compound	symmetry	system	method	lowest optical-branch frequency at the BZ center (negative for an imaginary mode) [1/cm]
MoOs₂Al	Fm3̄m	-	MACE-MPA-0 (machine-learned potential)	59.03
WOSe	P6̄m2	-4.5% uniaxial deformation along [0001]	rev-vdW-DF2	25.19